* Cu$_{2}$O$_{6}$WZr (space group No. 148): PET-OMAD-S (machine-learned potential) (remark: without LO-TO splitting) highest zone-center phonon frequency 790 cm-1
* AlBMo MAB phase(001) slab (space group No. 63), film thickness 4.6 Å: DFT (LDA) density of states within about 0.2 eV of the Fermi level 0.669 states/eV per atom
* 3R-molybdenum disulphide, isolated sheet, 1 ML: PET-MAD-S 1.6+D3(BJ) (machine-learned potential) cleavage energy 0.47 J/m2
* Ge$_{3}$Si$_{2}$Sn (space group No. 156), Bi replacing Ge (next to 4 Si), 1 out of 12: SevenNet-l3i5 (machine-learned potential) substitution energy 1.08 eV
* Ta (space group Im-3m), (110) surface, 18.5 Å film: DFT-PBEsol surface energy 2.62 J/m2; vs experimental value: Ta (bcc, Im-3m): mean surface energy = 2.8 J/m²
* AsGa$_{2}$P(11$\bar{2}$0) slab (space group No. 156), film thickness 3.9 Å: DFT-PBEsol electron affinity 3.83 eV
* TiO2, (001) film, about 14 Å thick, with S for the outermost O: DFT (LDA) electron affinity 5.49 eV
* NOTiZr (space group No. 160): DFT-r2SCAN density of states within about 0.4 eV of the Fermi level 0.402 states/eV per atom
* aluminum arsenide (AlAs), (110)-oriented film, t ≈ 14 Å, outermost As atoms replaced with Sb: PBEsol+D3(BJ) electron affinity 4.54 eV
* rutile WO2 (space group P42/mnm): DFT (LDA) lattice constant a 4.932 Å, lattice constant c 2.660 Å, density 11.08 g/cm³, mean distance to the nearest neighbour 1.955 Å, shortest distance between two atoms 1.955 Å; vs experimental value: WO2 (P21/c): density = 11.05 g/cm³
* Ag$_{4}$AuCu$_{7}$Sn$_{4}$ (space group No. 215): DFT-PBEsol density of states within about 0.4 eV of the Fermi level 0.226 states/eV per atom
* GeHf$_{4}$O$_{16}$Si$_{2}$Sn (space group No. 115), neutral missing O atom (site 3 of 4), 24-atom supercell, elemental reference states: DFT-PBE formation energy 3.34 eV
* antifluorite magnesium germanide(111) slab, film thickness 7.3 Å: DFT-PBEsol ionization energy 3.41 eV
* Pb$_{3}$S$_{4}$SeSn$_{2}$(11$\bar{2}$0) slab (space group No. 160), film thickness 6.4 Å: PET-MAD-S 1.6 (machine-learned potential) surface energy 0.48 J/m2
* Al$_{3}$Zn$_{2}$(001) slab (space group No. 12), film thickness 6.0 Å: DFT-PBEsol mean distance to the nearest neighbour 2.746 Å, distance between the film's outermost nuclei 4.766 Å, shortest distance between two atoms 2.735 Å
* CNZr$_{4}$(010) slab (space group No. 65), film thickness 7.7 Å: DFT-PBEsol mean distance to the nearest neighbour 2.233 Å, distance between the film's outermost nuclei 6.710 Å, shortest distance between two atoms 2.191 Å